{"formula": "delafossite CuInO₂", "case": "palladium-for-copper substitution, 1 in 7", "xc": "BEEF-vdW", "substitution energy [eV]": 1.08}
{"formula": "cubic Zr₆PtPd", "sg": "Pm-3", "case": "hafnium-for-zirconium substitution, 1 in 24", "xc": "OFR2", "remark": "doubtful: it includes the strain energy of another functional's geometry", "substitution energy [eV]": 0.05}
{"formula": "tetragonal RhNi₃Al₄", "sg": "P4/mmm", "case": "copper-for-nickel substitution (site 1 of 2), 1 in 12", "xc": "r2SCAN+rVV10", "substitution energy [eV]": 0.82}
{"formula": "alpha-Pt₂Si", "case": "manganese-for-silicon substitution, 1 in 8", "xc": "PBEsol", "remark": "doubtful: the cell's symmetry or starting geometry may have kept it from a lower structure", "substitution energy [eV]": 1.97}
{"formula": "MgLaZnIn", "sg": "F-43m", "case": "Hg substituting for Zn, 1 in 8", "xc": "HSE06", "substitution energy [eV]": -0.44}
{"formula": "trigonal Sc₃Pd₂Al₃Si", "sg": "P31m", "case": "silver-for-palladium substitution, 1 in 12", "xc": "MACE-MPA-0 (machine-learned potential)", "substitution energy [eV]": 1.35}
{"formula": "V13W3", "sg": "Amm2", "case": "Mo substituting for W (next to 12 V and 2 W), 1 in 6", "xc": "r2SCAN", "substitution energy [eV]": -0.12}
{"formula": "monoclinic Ta₆NbN₇", "sg": "Pm", "case": "hafnium-for-tantalum substitution (site 2 of 3), 1 in 12", "xc": "HSE06", "substitution energy [eV]": 0.10}
{"formula": "monoclinic Ru₅PdGa₆", "sg": "C2/m", "case": "lead-for-gallium substitution (next to 6 Ga, 1 Pd and 7 Ru), 1 in 12", "xc": "r2SCAN", "substitution energy [eV]": 2.25}
{"formula": "tetragonal TaRu₃Al₂", "sg": "P4/mmm", "case": "hafnium-for-tantalum substitution, 1 in 4", "xc": "MACE-MPA-0 (machine-learned potential)", "substitution energy [eV]": -0.28}
{"formula": "orthorhombic MgPt₃O₆", "sg": "Cmmm", "case": "scandium-for-magnesium substitution, 1 in 4", "xc": "PET-OMat-S (machine-learned potential)", "substitution energy [eV]": -2.32}
{"formula": "lautite (CuAsS)", "sg": "Pnma", "case": "manganese-for-copper substitution, 1 in 8", "xc": "MACE-MPA-0 (machine-learned potential)", "substitution energy [eV]": 0.01}
{"formula": "triclinic Cd₄Zn₂S₃Te₃", "sg": "P1", "case": "gold-for-cadmium substitution (site 3 of 4), 1 in 8", "xc": "HSE06", "substitution energy [eV]": 2.30}
{"formula": "tetragonal CoPtNiAl₃", "sg": "P4/mmm", "case": "lithium-for-nickel substitution, 1 in 8", "xc": "PBEsol", "substitution energy [eV]": 1.02}
{"formula": "6R-TaSe₂", "sg": "R3m", "case": "cadmium-for-tantalum substitution (site 1 of 2), 1 in 8", "xc": "SCAN+rVV10", "remark": "doubtful: it includes the strain energy of another functional's geometry", "substitution energy [eV]": 2.32}
{"formula": "tetragonal RhPtGa₄", "sg": "P4/mmm", "case": "lead-for-gallium substitution, 1 in 16", "xc": "optB88-vdW", "remark": "doubtful: it includes the strain energy of another functional's geometry", "substitution energy [eV]": 1.41}
{"formula": "TaWMo2Se8", "sg": "Imm2", "case": "Ga substituting for Mo, 1 in 4", "xc": "rMS-RPBEl", "remark": "doubtful: it includes the strain energy of another functional's geometry", "substitution energy [eV]": 3.78}
{"formula": "YInV2O8", "sg": "I-4m2", "case": "Nb substituting for V (site 2 of 2), 1 in 6", "xc": "r2SCAN", "remark": "doubtful", "substitution energy [eV]": -0.13}
{"formula": "In2Ga5P3Sb4", "sg": "P1", "case": "Zn substituting for Ga (site 3 of 5), 1 in 15", "xc": "LDA", "remark": "doubtful: it includes the strain energy of another functional's geometry", "substitution energy [eV]": 0.41}
{"formula": "trigonal TaSn₄S₇Se₃", "sg": "P3m1", "case": "gallium-for-tin substitution (site 3 of 4), 1 in 12", "xc": "HSE06+D3(BJ)", "substitution energy [eV]": 0.42}
{"formula": "orthorhombic AgCuNiSn", "sg": "Ama2", "case": "palladium-for-copper substitution, 1 in 8", "xc": "vdW-DF-cx", "remark": "doubtful: it includes the strain energy of another functional's geometry", "substitution energy [eV]": -0.79}
{"formula": "tetragonal PtAg₈", "sg": "I4/mmm", "case": "lithium-for-silver substitution (next to 10 Ag and 2 Pt), 1 in 24", "xc": "r2SCAN+SOC", "remark": "doubtful: it includes the strain energy of another functional's geometry", "substitution energy [eV]": -0.63}
{"formula": "cubic Nb₆RuAu", "sg": "Pm-3", "case": "lithium-for-gold substitution, 1 in 4", "xc": "r2SCAN", "substitution energy [eV]": 2.01}
{"formula": "hexagonal Cu₃Ge", "sg": "P6₃/mmc", "case": "nickel-for-copper substitution, 1 in 18", "xc": "SevenNet-0 (machine-learned potential)", "substitution energy [eV]": -0.39}
{"formula": "monoclinic In₄AlPSb₄", "sg": "Cm", "case": "tin-for-indium substitution (site 2 of 4), 1 in 12", "xc": "r2SCAN+D3(BJ)-ATM", "substitution energy [eV]": 1.07}
{"formula": "hexagonal Ba₅Ga₅Sn", "sg": "P-6m2", "case": "aluminum-for-tin substitution, 1 in 4", "xc": "PET-OMAD-S (machine-learned potential)", "substitution energy [eV]": 1.72}
{"formula": "tetragonal Ti₃TaIn₂", "sg": "P4/mmm", "case": "hafnium-for-tantalum substitution, 1 in 4", "xc": "r2SCAN+SOC", "remark": "doubtful: it includes the strain energy of another functional's geometry", "substitution energy [eV]": 0.44}
{"formula": "monoclinic Y₇Ga₃N₂", "sg": "P2/m", "case": "indium-for-gallium substitution (12-fold site), 1 in 6", "xc": "r2SCAN", "substitution energy [eV]": -0.20}
{"formula": "orthorhombic Y₅Si₃", "sg": "Fmmm", "case": "aluminum-for-silicon substitution (10-fold site), 1 in 12", "xc": "r2SCAN", "substitution energy [eV]": 0.70}
{"formula": "Ba2PtPd3Ga4", "sg": "C222", "case": "Si substituting for Ga (site 2 of 3), 1 in 12", "xc": "HSE06", "substitution energy [eV]": 0.33}
{"formula": "ZrAuGa", "sg": "Pnma", "case": "Pb substituting for Ga, 1 in 8", "xc": "PBEsol", "substitution energy [eV]": 1.68}
{"formula": "rhombohedral Ba₂GaAl", "sg": "R3m", "case": "cadmium-for-gallium substitution, 1 in 7", "xc": "r2SCAN", "substitution energy [eV]": 0.74}